DFT results

Task: estimate the HSE06 on r2SCAN geometries result for In interstitial in a-SiOCN with 11% H (charge +1, mean over cells) (remark: not checked against measurements; the glass is a bond-switching model).
Answer: migration barrier over 10 Å from the lowest-energy site 1.22 eV

Q: What does r2SCAN + Boltzmann transport with a constant mean free path give for Ca2Hg (Pnma) (r2SCAN structure, axes b < a < c) (remark: this method missed its lab check; so anisotropic that a polycrystal's value can lie far from the mean)?
A: The weak-field ordinary Hall coefficient at 295 K with the magnetic field along the a axis is -7.59 ×10⁻¹⁰ m³/C, the ordinary R_H (B ∥ b, B → 0, 295 K) is -11.3 ×10⁻¹⁰ m³/C, the ordinary Hall resistivity per unit field ρ_H/B at 295 K for weak B along c (negative for electron-like conduction) is -7.10 ×10⁻¹⁰ m³/C and the directional mean of the ordinary Hall coefficient for ω_cτ ≪ 1 at 295 K (R_H < 0 for electrons) is -8.66 ×10⁻¹⁰ m³/C.